First-principles data

Within PBE+D3(BJ), a sheet of Ga2TeSe (P3m1) (2 layers) is found to have a mean nearest-neighbor separation of 2.518 angstrom, a height difference Δz between the highest and lowest atoms of 13.01 angstrom and an average layer spacing d_avg of 8.096 angstrom.
Within r²SCAN, Sc3Al (0001) (P6_3/mmc) (5.0 Å slab) is found to have a mean nearest-neighbor separation of 2.969 angstrom, a height difference between the highest and lowest nuclei in the film of 2.613 angstrom and a smallest interatomic separation of 2.969 angstrom.
NbCoPb (110) (F-43m) (10.6 Å slab) was studied in PBEsol, where its mean nearest-neighbor separation equals 2.493 angstrom, its height difference between the highest and lowest nuclei in the film equals 9.089 angstrom and its smallest interatomic separation equals 2.353 angstrom.
Within PBEsol, TaPbSe2 (11-20) (P-6m2) (3.4 Å slab) is found to have a mean nearest-neighbor separation of 2.642 angstrom, a height difference between the highest and lowest nuclei in the film of 2.184 angstrom and a smallest interatomic separation of 2.533 angstrom.
Li2BaGa2 (100) (I4/mmm) (4.9 Å slab) was studied in PBEsol, where its mean nearest-neighbor separation equals 2.825 angstrom, its height difference between the highest and lowest nuclei in the film equals 3.308 angstrom and its smallest interatomic separation equals 2.624 angstrom.
Within PBEsol, w-BN (11-20) (10.2 Å slab) is found to have a mean nearest-neighbor separation of 1.511 angstrom, a height difference between the highest and lowest nuclei in the film of 8.817 angstrom and a smallest interatomic separation of 1.414 angstrom.
Within rVV10, a nanosheet of Ge2SSe (Pmc2_1) (2L) is found to have a mean nearest-neighbor separation of 2.508 angstrom, a height difference Δz between the highest and lowest atoms of 8.136 angstrom and an average layer spacing d_avg of 5.501 angstrom.
Within r²SCAN, In5P2AsSb2 (11-20) (R3m) (4.4 Å slab) is found to have a mean nearest-neighbor separation of 2.587 angstrom, a height difference between the highest and lowest nuclei in the film of 3.194 angstrom and a smallest interatomic separation of 2.489 angstrom.